r2SCAN meta-GGA gives an O vacancy near the interface of SiO2 on a Si0.75Ge0.25(001) layer strained to the Si lattice (0.9 Å into the Si0.75Ge0.25 from interface 1, total charge 0, reaction: Si-Si + HF → Si-F + H-Si) (remark: one path at one site in one model; not checked against measurements) a reverse reaction barrier of 2.40 eV.
LAK on r2SCAN geometries gives an O atom (bonded to 1 In, 1 Ga and 2 Zn; 2.95 Å from the defect) at an O vacancy (charge 0; the missing O was bonded to 2 Ga and 1 Zn; nearest metals Zn at 1.4 Å, Ga at 1.7 Å, Ga at 2.8 Å, Ga at 3.6 Å and In at 3.7 Å) in low-density amorphous structure of InGaZnO4 at 5.24 grams per cubic centimetre (remark: such values missed their lab check; a learned potential made the glass) a ¹⁷O quadrupole coupling C_Q (eQV_zz/h) of 2.51 MHz.
r2SCAN+rVV10//rev-vdW-DF2 gives the reaction between adsorbed CH and one oxygen adatom giving adsorbed OH and a carbon adatom on the (111) face of molybdenum (remark: the same calculation in rev-vdW-DF2 missed its lab check) an E_act vs. separately adsorbed reactants of 0.89 eV.
RPBE//rev-vdW-DF2 gives the reaction Rh(C2H4)2(Cp)* → Rh(C2H4)(Cp)* + C2H4* on Rh(111) precovered with 1.3 (Cp) per nm² (1.57 nm² of surface per periodic cell) (remark: any barrier to entering the layer is left out) a TS energy vs. gas-phase reactant of 1.54 eV.
r2SCAN+rVV10 predicts that the reaction O-H* + Mo(C6H6)2 → O-Mo(C6H6)(C6H6·H)* at a full inhibitor layer of acetic acid (bound by AcOH + OH* → C2H3O2* + H2O; 3.4 per nm²) on amorphous SiO2 with 4.1 OH per 100 Å² of surface (cell footprint 1.45 nm²) (remark: not checked against measurements; a structure isn't fully relaxed; one patch of a glass that a learned potential made; the slab has a lower form) has an energy of the transition state with respect to the separated reactants of 1.88 eV, an inhibitor-induced shift in transition-state energy (inhibited minus uninhibited surface, each at its best site) of 1.87 eV and a ΔE_r for forming the adsorbed products from the non-interacting reactants of 1.21 eV.
HISS predicts that a Ga dangling bond (backed by two As and one O) near the interface of Al2O3 on Ga-terminated GaAs(001) (0.8 Å into the GaAs from interface 1, the upper cation-terminated (001) face of GaAs against Al2O3, total charge -1, reaction: Ga-H + H in a bond of the channel → bare Ga + H2) (remark: one path at one site in one model; the H2 is bound to the site; an end point may not be fully relaxed; the path dips below its start; not checked against measurements) has a forward reaction barrier of 0.99 eV and a reaction energy (negative = exothermic) of 0.86 eV.
optB88-vdW//rev-vdW-DF2 predicts that the reaction hfac* + O* → CF3C(O)CC(CF3)O* + OH* on Ru(0001) (hfac: hexafluoroacetylacetonate) (remark: not checked against measurements) has a Δ_rE for separately adsorbed species of 0.81 eV.
RPBE predicts that tetragonal MoSi2 (space group I4/mmm) (C11b-type structure, uniaxially strained normal to (001), without Poisson contraction) (remark: not checked against measurements; in r2SCAN an instability sets in before the peak) has a theoretical strength in uniaxial strain, taken at the first true-stress peak of 33.9 GPa and an engineering strain corresponding to the ideal tensile strength of 18 %.
r2SCAN-D4//ωB97X-D3(BJ) predicts that SiH2I2 + Al(CH3)3 → SiHI2CH3 + AlH(CH3)2 (gas-phase ligand exchange) (remark: not checked against measurements) has an activation enthalpy at 298 K relative to the separated reactants on the singlet surface of 50.4 kJ/mol.
r2SCAN meta-GGA gives a Cu self-interstitial in monoclinic CuAl (space group C2/m) (unit cell angle β = 125°) a relaxation volume in a 240-site supercell of 8.4 Å3, a shortest defect–Al distance of 2.36 Å and a Bader net charge of the copper atom forming the defect of -1.69 e.
r2SCAN meta-GGA gives the Mg–Sn complex (Mg_Zn–Sn_Zn) in wurtzite ZnO (charge +2, atom: Mg with 4 O at 1.93 to 2.03 Å, part of the defect) a ground-state partial charge on magnesium from Bader analysis of 1.66 e.
harmonic transition-state theory on RPBE//rev-vdW-DF2 predicts that the Al(CH3)2* + RuF5* → Al(CH3)2F* + RuF4* step on the (100) surface of RuAl with Al termination (remark: a lower minimum lies just before the saddle) has a lg(k_f/s⁻¹) at 200 °C, site-normalised, unit coverages of 9.2, a lg(k_f/s⁻¹) at 300 °C, site-normalised, unit coverages of 9.9 and a lg(k_f/s⁻¹) at 400 °C, site-normalised, unit coverages of 10.4.
RPBE//rev-vdW-DF2 gives CH2CHCH2-covered Co/Si-terminated CoSi(100) (1.17 nm² of surface per periodic cell) (remark: not checked against measurements; a forced packing, past saturation) an average formation energy per adsorbate at a coverage of 7.7 nm⁻², relative to gas-phase CH4 and H2 of 4.64 eV.
ωB97M-V/SMD//B3LYP-D4 predicts that the formation of H2O and Ge(OH)(GeH3)2(OGeH3) from H2O2 and Ge(OH)(GeH3)3 in aqueous solution (purely implicit solvation in pure water, undissociated molecules at 1 M) (remark: checked against only a few measurements) has a Gibbs free energy change for the reaction at 25 °C of -363.9 kJ/mol and a ΔE_elec of reaction of -378.0 kJ/mol.
harmonic transition-state theory on rev-vdW-DF2 predicts that CH2CHCH* dissociation to CH2CHC* + H* at the (211) surface of iridium (remark: this method missed its lab check on barriers) has a log10 of the forward rate coefficient in s⁻¹ at 200 °C of 5.2, a log10 of the forward rate coefficient in s⁻¹ at 300 °C of 6.6, a log10 of the forward rate coefficient in s⁻¹ at 400 °C of 7.6 and a common logarithm of the rate constant of the back reaction in s⁻¹ per site, at 300 °C and unit coverages of 2.8.
rev-vdW-DF2 gives the reaction cyclo[CH2CH2CH2CHCH]* → cyclo[CH2CH2CHCHCH]* + H* on W(110) (remark: not checked against measurements) a Δ_rE for separately adsorbed species of -0.29 eV.